Simulation summary

- amorphous oxide with a metal composition of In:Ga:Zn = 3:1:2, O atom (bonded to 1 In, 2 Ga and 1 Zn; 2.94 Å from the defect) at an O vacancy holding one H (charge -1; as H on metal; the missing O was bonded to 2 In, 1 Ga and 1 Zn; nearest metals Ga at 1.9 Å, Zn at 1.9 Å, In at 2.1 Å, In at 2.3 Å and In at 3.7 Å): HSE06 on r2SCAN geometries (remark: such values missed their lab check; a learned potential made the glass; metals trap two of the electrons, and in HSE06 such forms are almost never as stable as charge +1; the sign means little, as η is near 1) NQCC C_Q for ¹⁷O -2.45 MHz
- amorphous InGaZnO4 (cooled at 3 K/ps), O atom (bonded to 2 In and 1 Ga; 3.35 Å from the defect) at interstitial H (charge +1; as a hydroxyl; nearest metals Ga at 2.3 Å, Zn at 2.4 Å, Zn at 2.5 Å, Ga at 2.6 Å and Zn at 3.2 Å): LAK on r2SCAN geometries (remark: such values missed their lab check; a learned potential made the glass) NQCC C_Q for ¹⁷O 5.36 MHz
- amorphous oxide with a metal composition of In:Ga:Zn = 1:3:2, O atom (bonded to 1 In and 2 Ga; 3.41 Å from the defect) at an O vacancy holding one H (charge +1; as H on metal; the missing O was bonded to 2 In, 1 Ga and 1 Zn; nearest metals Ga at 1.7 Å, In at 2.1 Å, In at 2.6 Å, Zn at 2.6 Å and Ga at 3.7 Å): r2SCAN (remark: such values missed their lab check; a learned potential made the glass) NQCC C_Q for ¹⁷O 5.03 MHz, electric-field-gradient (EFG) asymmetry η 0.69
- non-crystalline In₂O₃, O atom (neighbours In at 2.13 Å (which has 6 O), In at 2.15 Å (5 O), In at 2.18 Å (6 O), In at 2.43 Å (5 O); 3.04 Å from the defect) at an O vacancy (charge +2; the missing O was bonded to 3 In; nearest metals In at 2.1 Å, In at 2.5 Å, In at 3.3 Å, In at 3.4 Å and In at 3.5 Å): HSE06 on r2SCAN geometries (remark: such values missed their lab check; a learned potential made the glass; includes a lasting rearrangement of the glass; the sign means little, as η is near 1) NQCC C_Q for ¹⁷O -1.88 MHz, electric-field-gradient (EFG) asymmetry η 0.92
- amorphous oxide with a metal composition of In:Ga:Zn = 1:1:2, O atom (bonded to 1 In and 3 Zn at 1.87 to 2.26 Å), melt-quench model no. 1, without defects: HSE06 on r2SCAN geometries (remark: such values missed their lab check; a learned potential made the glass) NQCC C_Q for ¹⁷O 1.62 MHz
- amorphous oxide with a metal composition of In:Ga:Zn = 10:1:1, O atom (bonded to 4 In; to 3 In without the defect; 2.64 Å from the defect) at an O vacancy holding two H (charge 0; as two H on metals; the missing O was bonded to 4 In; nearest metals In at 2.1 Å, In at 2.2 Å, In at 2.3 Å, In at 2.3 Å and In at 3.4 Å): LAK on r2SCAN geometries (remark: such values missed their lab check; a learned potential made the glass) NQCC C_Q for ¹⁷O 2.09 MHz
- amorphous InGaO_x (In/Ga = 1/1), O atom (bonded to 2 In and 2 Ga; 3.62 Å from the defect) at interstitial H (charge -1; as a hydroxyl; nearest metals Ga at 2.4 Å, Ga at 2.4 Å, Ga at 2.6 Å, In at 2.9 Å and In at 3.1 Å): HSE06 on r2SCAN geometries (remark: such values missed their lab check; a learned potential made the glass; it may ionize in a larger cell; metals trap two of the electrons, and in HSE06 such forms are almost never as stable as charge +1; includes a lasting rearrangement of the glass) NQCC C_Q for ¹⁷O -0.66 MHz
- amorphous InGaO_x (In/Ga = 3/1), O atom (bonded to 3 In and 1 Ga at 1.86 to 2.55 Å), melt-quench model no. 1, without defects: r2SCAN (remark: such values missed their lab check; a learned potential made the glass) NQCC C_Q for ¹⁷O 3.45 MHz, electric-field-gradient (EFG) asymmetry η 0.62
- amorphous In-Ga-Zn oxide (In:Ga:Zn = 4:1:1), O atom (bonded to 2 In, 1 Ga and 1 Zn; 3.22 Å from the defect) at interstitial H (charge -1; as H on metal; nearest metals In at 1.7 Å, In at 2.1 Å, In at 3.1 Å, Ga at 3.2 Å and Ga at 3.4 Å): LAK on r2SCAN geometries (remark: such values missed their lab check; a learned potential made the glass; usually not the lowest form at this charge) NQCC C_Q for ¹⁷O 3.30 MHz
- amorphous oxide with a metal composition of In:Ga:Zn = 1:1:4, O atom (bonded to 1 In and 2 Zn; to 1 In and 3 Zn without the defect; 3.92 Å from the defect) at an O vacancy (charge +2; the missing O was bonded to 2 In, 1 Ga and 1 Zn; nearest metals In at 1.9 Å, Zn at 2.0 Å, Ga at 2.4 Å, In at 2.6 Å and Zn at 3.2 Å): r2SCAN (remark: such values missed their lab check; a learned potential made the glass) NQCC C_Q for ¹⁷O 4.91 MHz, electric-field-gradient (EFG) asymmetry η 0.40
- amorphous oxide with a metal composition of In:Ga:Zn = 3:1:1, O atom (bonded to 3 In; 3.52 Å from the defect) at an O vacancy (charge 0; the missing O was bonded to 3 In and 1 Ga; nearest metals In at 2.1 Å, In at 2.1 Å, Ga at 2.2 Å, In at 2.4 Å and In at 2.6 Å): r2SCAN (remark: such values missed their lab check; a learned potential made the glass; it may ionize in a larger cell) NQCC C_Q for ¹⁷O 5.03 MHz, electric-field-gradient (EFG) asymmetry η 0.17
- amorphous InZnO_x (In/Zn = 1/1), O atom (bonded to 2 In and 2 Zn; 3.37 Å from the defect) at an O vacancy holding one H (charge +1; as H on metal; the missing O was bonded to 1 In and 3 Zn; nearest metals Zn at 1.9 Å, Zn at 2.0 Å, Zn at 2.1 Å, Zn at 2.7 Å and In at 3.0 Å): r2SCAN (remark: such values missed their lab check; a learned potential made the glass; includes a lasting rearrangement of the glass; the sign means little, as η is near 1) NQCC C_Q for ¹⁷O -0.93 MHz, electric-field-gradient (EFG) asymmetry η 0.98
- amorphous oxide with a metal composition of In:Ga:Zn = 2:1:1, O atom (bonded to 3 In; 2.89 Å from the defect) at interstitial H (charge -1; as a hydroxyl; nearest metals Zn at 2.4 Å, Ga at 2.9 Å, In at 2.9 Å, In at 2.9 Å and In at 3.0 Å): HSE06 on r2SCAN geometries (remark: such values missed their lab check; a learned potential made the glass; it may ionize in a larger cell; metals trap two of the electrons, and in HSE06 such forms are almost never as stable as charge +1) NQCC C_Q for ¹⁷O 6.68 MHz
- amorphous oxide with a metal composition of In:Ga:Zn = 1:2:1, O atom (bonded to 1 In and 2 Ga; 2.73 Å from the defect) at an O vacancy holding one H (charge +1; as H on metal; the missing O was bonded to 1 In and 2 Ga; nearest metals Ga at 1.8 Å, In at 1.9 Å, Ga at 2.2 Å, Ga at 3.6 Å and Ga at 3.7 Å): HSE06 on r2SCAN geometries (remark: such values missed their lab check; a learned potential made the glass; includes a lasting rearrangement of the glass) NQCC C_Q for ¹⁷O 5.14 MHz
- amorphous In-Ga-Zn oxide (In:Ga:Zn = 1:3:6), O atom (bonded to 2 In, 1 Ga and 1 Zn at 1.87 to 2.19 Å), defect-free, quenched sample 3: r2SCAN (remark: such values missed their lab check; a learned potential made the glass) NQCC C_Q for ¹⁷O -4.06 MHz, electric-field-gradient (EFG) asymmetry η 0.17
- non-crystalline Ga₂O₃, O atom (bonded to 4 Ga at 1.91 to 2.23 Å), melt-quench model no. 2, without defects: r2SCAN with semicore states (remark: such values missed their lab check; a learned potential made the glass) NQCC C_Q for ¹⁷O -2.10 MHz
- amorphous oxide with a metal composition of In:Ga:Zn = 5:1:6, O atom (bonded to 3 In and 1 Zn; 3.49 Å from the defect) at an O vacancy holding two H (charge 0; as two H on metals; the missing O was bonded to 1 In, 1 Ga and 1 Zn; nearest metals Zn at 1.9 Å, Ga at 1.9 Å, In at 2.3 Å, Zn at 3.4 Å and Zn at 3.5 Å): r2SCAN (remark: such values missed their lab check; a learned potential made the glass) NQCC C_Q for ¹⁷O -3.09 MHz, electric-field-gradient (EFG) asymmetry η 0.37
- amorphous GaZnO_x (Ga/Zn = 1/2), O atom (bonded to 1 Ga and 3 Zn; 3.01 Å from the defect) at an O vacancy (charge 0; the missing O was bonded to 1 Ga and 2 Zn; nearest metals Ga at 1.5 Å, Zn at 1.6 Å, Zn at 2.0 Å, Ga at 3.1 Å and Zn at 3.6 Å): r2SCAN (remark: such values missed their lab check; a learned potential made the glass) NQCC C_Q for ¹⁷O -2.02 MHz, electric-field-gradient (EFG) asymmetry η 0.34
- amorphous oxide with a metal composition of In:Ga:Zn = 2:2:1, O atom (bonded to 1 In, 1 Ga and 2 Zn; 3.69 Å from the defect) at interstitial H (charge -1; as a hydroxyl; nearest metals Zn at 2.5 Å, In at 2.7 Å, Zn at 2.7 Å, In at 3.0 Å and Ga at 3.1 Å): LAK on r2SCAN geometries (remark: such values missed their lab check; a learned potential made the glass; metals trap two of the electrons, and in HSE06 such forms are almost never as stable as charge +1) NQCC C_Q for ¹⁷O 1.89 MHz
- amorphous In-Ga oxide (In:Ga = 1:5), O atom (of a hydroxyl; neighbours Ga at 1.94 Å (which has 5 O), In at 2.18 Å (5 O); H at 0.965 Å; 0.96 Å from the defect) at interstitial H (charge -1; as a hydroxyl; nearest metals Ga at 2.4 Å, Ga at 2.7 Å, In at 2.7 Å, Ga at 2.9 Å and Ga at 3.6 Å): HSE06 on r2SCAN geometries (remark: such values missed their lab check; a learned potential made the glass; metals trap two of the electrons, and in HSE06 such forms are almost never as stable as charge +1; includes a lasting rearrangement of the glass) NQCC C_Q for ¹⁷O -6.83 MHz, electric-field-gradient (EFG) asymmetry η 0.89
- amorphous oxide with a metal composition of In:Ga:Zn = 5:1:3, O atom (bonded to 2 In, 1 Ga and 1 Zn; 2.48 Å from the defect) at interstitial H (charge -1; as H on metal; nearest metals In at 1.8 Å, Zn at 1.9 Å, In at 2.7 Å, Zn at 2.8 Å and Zn at 3.6 Å): HSE06 on r2SCAN geometries (remark: such values missed their lab check; a learned potential made the glass; usually not the lowest form at this charge) NQCC C_Q for ¹⁷O -3.02 MHz
- amorphous InZnO_x (In/Zn = 1/3), O atom (bonded to 1 In and 3 Zn; 3.11 Å from the defect) at interstitial H (charge -1; as H on metal; nearest metals Zn at 1.6 Å, Zn at 1.7 Å, In at 2.7 Å, Zn at 2.7 Å and In at 2.8 Å): LAK on r2SCAN geometries (remark: such values missed their lab check; a learned potential made the glass; usually not the lowest form at this charge; the sign means little, as η is near 1) NQCC C_Q for ¹⁷O 2.89 MHz
- amorphous oxide with a metal composition of In:Ga:Zn = 2:1:3, O atom (neighbours In at 2.00 Å (which has 6 O), In at 2.10 Å (6 O), In at 2.10 Å (5 O); 3.4 Å from the defect) at an O vacancy (charge 0; the missing O was bonded to 2 In and 2 Zn; nearest metals Zn at 1.6 Å, In at 1.7 Å, In at 2.4 Å, Zn at 2.4 Å and Zn at 3.7 Å): HSE06 on r2SCAN geometries (remark: such values missed their lab check; a learned potential made the glass) NQCC C_Q for ¹⁷O 5.37 MHz, electric-field-gradient (EFG) asymmetry η 0.34
- amorphous GaZnO_x (Ga/Zn = 1/5), O atom (bonded to 2 Ga and 1 Zn; to 2 Ga and 2 Zn without the defect; 2.71 Å from the defect) at an O vacancy holding two H (charge 0; as two H on metals; the missing O was bonded to 2 Ga and 1 Zn; nearest metals Ga at 1.7 Å, Zn at 1.9 Å, Ga at 2.9 Å, Zn at 3.4 Å and Zn at 3.6 Å): HSE06 on r2SCAN geometries (remark: such values missed their lab check; a learned potential made the glass; includes a lasting rearrangement of the glass) NQCC C_Q for ¹⁷O 5.96 MHz
- amorphous oxide with a metal composition of In:Ga:Zn = 4:2:3, O atom (bonded to 3 In and 1 Zn; 3.63 Å from the defect) at interstitial H (charge -1; as H on metal; nearest metals In at 1.9 Å, Ga at 2.0 Å, Ga at 2.1 Å, Ga at 2.8 Å and Zn at 3.4 Å): HSE06 on r2SCAN geometries (remark: such values missed their lab check; a learned potential made the glass; usually not the lowest form at this charge) NQCC C_Q for ¹⁷O 1.44 MHz